Simulation summary

ordered Si0.25Ge0.75S2 (space group I-42m, No. 121) was studied in rev-vdW-DF2, where its E_form equals -0.48 eV/atom. SrGe2 (strontium digermanide) (space group Pnma, No. 62) was studied in PET-OMAD-S (machine-learned potential), where its E_form equals -0.52 eV/atom.